Computed values

According to DFT-PBEsol, Sr2Ca6Si3Ge [Pm] has an enthalpy of mixing ΔH_mix from the Pmc21 end members SrCa3Ge2 and SrCa3Si2 of -0.184 meV/atom.
According to DFT (LDA), SrCa3SiGe [Pm] (remark: doubtful: it includes the strain energy of another functional's geometry) has an enthalpy of mixing ΔH_mix from the Pmc21 end members SrCa3Ge2 and SrCa3Si2 of -0.197 meV/atom.